Simulation summary

## tetragonal SrCaCu2O4 (I4/mmm), under biaxial strain of +0.5% in the (001) plane
DFT-PBE results
remark: doubtful
average in-plane stress (σ_xx + σ_yy)/2 (tensile > 0): 1.823 GPa

## orthorhombic ordered Hf0.25Ti0.75O2 (C222), under biaxial strain of +3% in the (010) plane
DFT-PBEsol results
average in-plane stress (σ_xx + σ_yy)/2 (tensile > 0): 8.557 GPa

## rhombohedral In5Sn (R32), biaxially strained by +2% in the (0001) plane, cell otherwise fixed
DFT-PBEsol results
average in-plane stress (σ_xx + σ_yy)/2 (tensile > 0): 1.655 GPa

## orthorhombic ordered Ge0.8Si0.2 (Imma), biaxially strained by -2.25% in the (010) plane, cell otherwise fixed
DFT-PBE results
average in-plane stress (σ_xx + σ_yy)/2 (tensile > 0): -4.197 GPa

## Sn5SiGe6 (P31m), +2% biaxial strain in the (0001) plane
DFT (r2SCAN) results
average in-plane stress (σ_xx + σ_yy)/2 (tensile > 0): 2.504 GPa

## rhombohedral strontium titanium trioxide (SrTiO3) (R3m), biaxially strained by +2.25% in the (11-20) plane, cell otherwise fixed
DFT-PBE results
average in-plane stress (σ_xx + σ_yy)/2 (tensile > 0): 5.761 GPa

## monoclinic In2GaAlO6 (Cm), biaxially strained by -3.6% in the (100) plane, cell otherwise fixed
DFT-PBEsol results
average in-plane stress (σ_xx + σ_yy)/2 (tensile > 0): -13.95 GPa

## luzonite-type In0.25Ga0.75As, under biaxial strain of -2.4% in the (001) plane
DFT-PBEsol results
average in-plane stress (σ_xx + σ_yy)/2 (tensile > 0): -2.659 GPa

## WMoTe4 (P-6m2), +1.5% biaxial strain in the (0001) plane
rev-vdW-DF2 results
average in-plane stress (σ_xx + σ_yy)/2 (tensile > 0): 2.168 GPa

## monoclinic InAlNSb (Cm), under biaxial strain of -1% in the (010) plane
DFT-PBEsol results
average in-plane stress (σ_xx + σ_yy)/2 (tensile > 0): -0.880 GPa

## orthorhombic W2MoO9 (Cmmm), under biaxial strain of +3.6% in the (001) plane
DFT-PBEsol results
average in-plane stress (σ_xx + σ_yy)/2 (tensile > 0): 14.34 GPa

## hexagonal Nb5N6 (P63/mcm), under biaxial strain of -2% in the (11-20) plane
DFT (r2SCAN) results
average in-plane stress (σ_xx + σ_yy)/2 (tensile > 0): -12.40 GPa

## tetragonal hafnium(IV) oxide (HfO2) (P42/nmc), under biaxial strain of -2.4% in the (001) plane
DFT-PBEsol results
average in-plane stress (σ_xx + σ_yy)/2 (tensile > 0): -15.78 GPa

## tridymite-type aluminium orthophosphate (P63mc), biaxially strained by +2.4% in the (0001) plane, cell otherwise fixed
DFT-PBE results
average in-plane stress (σ_xx + σ_yy)/2 (tensile > 0): 6.125 GPa

## rhombohedral diantimony tritelluride (Sb2Te3) (R-3m), under biaxial strain of -3% in the (0001) plane
DFT (LDA) results
average in-plane stress (σ_xx + σ_yy)/2 (tensile > 0): -2.362 GPa

## SrBiO3 (P21/c), +4.5% biaxial strain in the (001) plane, other dimensions held
DFT (r2SCAN) results
average in-plane stress (σ_xx + σ_yy)/2 (tensile > 0): 10.63 GPa